Calculated properties

## orthorhombic YWB4 (Cmmm)
r2SCAN+rVV10 results
enthalpy of formation: -0.64 eV/atom

## kagome FeSn (P6/mmm), double counting: fixed, bands: r2scan, kelvin: 600
r2SCAN+DMFT at 600 K with a fixed double counting, paramagnetic, with an assumed rate for phonons results
DMFT resistivity at 600 K: 159 uOhm cm